{"formula": "Fe6Ga", "sg": "R-3m", "case": "(0001) surface, 11.4 Å film", "xc": "HISS", "remark": "doubtful: the cells may be in different spin or electronic states, so their differences needn't come from the stated change", "net spin moment [Bohr magnetons per atom]": 2.5}
{"formula": "IrCo3Ni", "sg": "R3m", "xc": "PBEsol", "net spin moment [Bohr magnetons per atom]": 1.2}
{"formula": "Mg2MnI3Br3", "sg": "P1", "xc": "r²SCAN+rVV10", "net spin moment [Bohr magnetons per atom]": 0.6}
{"formula": "Al2VO5", "sg": "Cmcm", "case": "(001) surface plane, 4.8 Å slab", "xc": "HSE06", "net spin moment [Bohr magnetons per atom]": 0.1}
{"formula": "CrCo5", "sg": "Cm", "case": "(010) surface plane, 4.9 Å slab", "xc": "vdW-DF2", "net spin moment [Bohr magnetons per atom]": 1.1}
{"formula": "ZnVO3", "sg": "Pnma", "case": "(001) surface plane, 10.1 Å slab", "xc": "HSEsol", "net spin moment [Bohr magnetons per atom]": 0.2}
{"formula": "MnFeCo20Ni2", "sg": "Amm2", "xc": "BEEF-vdW", "remark": "doubtful: the result may owe much to the strain of another method's geometry", "net spin moment [Bohr magnetons per atom]": 1.5}
{"formula": "MoMnAs", "sg": "F-43m", "case": "(110) surface, 11.9 Å film", "xc": "PBEsol", "net spin moment [Bohr magnetons per atom]": 0.1}